AlHf2C MAX phase by DFT (r2SCAN) → elongation of the equilibrium morphology 1.1, flatness of the equilibrium crystal shape 1, Wulff area fraction of the main facet family 41 %, Wulff-averaged surface energy 2.08 J m⁻², E_f of a 5 nm nanoparticle -0.492 eV/atom, sphericity Ψ of the equilibrium particle shape 0.93
Nb5Si3 in #193 by DFT (r2SCAN) → elongation of the equilibrium morphology 1, flatness of the equilibrium crystal shape 1.254, Wulff area fraction of the main facet family 30 %, Wulff-averaged surface energy 2.22 J m⁻², E_f of a 5 nm nanoparticle -0.352 eV/atom, sphericity Ψ of the equilibrium particle shape 0.97
Mn3Rb2S4 in #72 by r²SCAN+rVV10 → elongation of the equilibrium morphology 1.03, flatness of the equilibrium crystal shape 1.475, Wulff area fraction of the main facet family 57 %, Wulff-averaged surface energy 0.56 J m⁻², E_f of a 5 nm nanoparticle -1.204 eV/atom, sphericity Ψ of the equilibrium particle shape 0.91
SnBeAg2Te4 in #121 by r²SCAN+rVV10 → elongation of the equilibrium morphology 1.06, flatness of the equilibrium crystal shape 1, Wulff-averaged surface energy 0.42 J m⁻², E_f of a 5 nm nanoparticle -0.080 eV/atom, sphericity Ψ of the equilibrium particle shape 0.97
OsRe3Gd2 in #194 by DFT (r2SCAN) → elongation of the equilibrium morphology 1.05, flatness of the equilibrium crystal shape 1, Wulff area fraction of the main facet family 41 %, Wulff-averaged surface energy 2.111 J m⁻², E_f of a 5 nm nanoparticle 0.134 eV/atom, sphericity Ψ of the equilibrium particle shape 0.96
Zr6CN2 in #162 by DFT (r2SCAN) → elongation of the equilibrium morphology 1, flatness of the equilibrium crystal shape 1.04, Wulff area fraction of the main facet family 56 %, Wulff-averaged surface energy 1.761 J m⁻², E_f of a 5 nm nanoparticle -0.894 eV/atom, sphericity Ψ of the equilibrium particle shape 0.91
NiTi3N in #63 by DFT (r2SCAN) → elongation of the equilibrium morphology 1.05, flatness of the equilibrium crystal shape 1.04, Wulff area fraction of the main facet family 35 %, Wulff-averaged surface energy 2.34 J m⁻², E_f of a 5 nm nanoparticle -0.824 eV/atom, sphericity Ψ of the equilibrium particle shape 0.94
Cr3Si-type SnMo3 by r²SCAN+rVV10 → elongation of the equilibrium morphology 1, flatness of the equilibrium crystal shape 1, Wulff area fraction of the main facet family 45 %, Wulff-averaged surface energy 2.585 J m⁻², E_f of a 5 nm nanoparticle 0.354 eV/atom, sphericity Ψ of the equilibrium particle shape 0.97
pyroxmangite (MnSiO3) in #2 by r²SCAN+U → elongation of the equilibrium morphology 1.53, flatness of the equilibrium crystal shape 1.368, Wulff area fraction of the main facet family 31 %, Wulff-averaged surface energy 0.97 J m⁻², E_f of a 5 nm nanoparticle -2.609 eV/atom
Ga6Gd in #125 by DFT (r2SCAN) → elongation of the equilibrium morphology 1.26, flatness of the equilibrium crystal shape 1, Wulff-averaged surface energy 0.826 J m⁻², E_f of a 5 nm nanoparticle -0.218 eV/atom, sphericity Ψ of the equilibrium particle shape 0.93
hcp Sc in #194 by DFT (r2SCAN) → elongation of the equilibrium morphology 1.04, flatness of the equilibrium crystal shape 1, Wulff-averaged surface energy 1.302 J m⁻², E_f of a 5 nm nanoparticle 0.253 eV/atom, sphericity Ψ of the equilibrium particle shape 0.96
Co8MnHf3 in #160 by DFT (r2SCAN) → elongation of the equilibrium morphology 1, flatness of the equilibrium crystal shape 1.01, Wulff area fraction of the main facet family 29 %, Wulff-averaged surface energy 2.55 J m⁻², E_f of a 5 nm nanoparticle -0.009 eV/atom, sphericity Ψ of the equilibrium particle shape 0.98
MnY3B7 in #63 by DFT (r2SCAN) → elongation of the equilibrium morphology 1.03, flatness of the equilibrium crystal shape 1.067, Wulff area fraction of the main facet family 38 %, Wulff-averaged surface energy 2.01 J m⁻², E_f of a 5 nm nanoparticle -0.446 eV/atom, sphericity Ψ of the equilibrium particle shape 0.95
Ga3ZnAc in #107 by r²SCAN+rVV10 → elongation of the equilibrium morphology 1.17, flatness of the equilibrium crystal shape 1, Wulff-averaged surface energy 1.11 J m⁻², E_f of a 5 nm nanoparticle -0.388 eV/atom, sphericity Ψ of the equilibrium particle shape 0.93, relative area of the {001} form in the equilibrium morphology 0.5 %
Er2PCl2 in #164 by r²SCAN+D4 → elongation of the equilibrium morphology 1, flatness of the equilibrium crystal shape 8.56, Wulff area fraction of the main facet family 81 %, Wulff-averaged surface energy 0.21 J m⁻², sphericity Ψ of the equilibrium particle shape 0.48
ZnCdSe2 in #115 by r²SCAN+rVV10 → elongation of the equilibrium morphology 1, flatness of the equilibrium crystal shape 1.01, Wulff area fraction of the main facet family 66 %, Wulff-averaged surface energy 0.50 J m⁻², E_f of a 5 nm nanoparticle -0.659 eV/atom, sphericity Ψ of the equilibrium particle shape 0.92